DFT results

Compound; Symmetry; Theory; Result
Bi1 Ca2 K3 O6; C2/m; r2SCAN; "mean Bader charge (K) 0.82 e; mean Bader charge (Ca) 1.56 e; mean Bader charge (Bi) 2.45 e; mean Bader charge (O) -1.34 e"
PbAuCl6; C2/m; r2SCAN+rVV10; calculated band gap with spin-orbit coupling 0.00 eV